Calculated properties

According to rigid-ion Morse (force field), BaSrTi$_{2}$O$_{6}$ (space group Fm$\bar{3}$m) (remark: doubtful: the cell and its end members may not have kept one structure) has a ΔH$_{mix}$ relative to SrTiO$_{3}$ (R$\bar{3}$c) and BaTiO$_{3}$ (R$\bar{3}$c) of 5.880 meV atom⁻¹.